Q: What does PW91 give for tetragonal TiHf2CN2 [I4mm] (ε_biax = -0.5% in the (001) plane)?
A: The calculated VBM–CBM gap is 0.00 eV.

Task: estimate the WC result for hexagonal boron nitride (ε_biax = +1.5% in the (0001) plane).
Answer: calculated VBM–CBM gap 3.31 eV
When unstrained BN (hexagonal, P63/mmc) is measured, the band gap is 5.95 eV.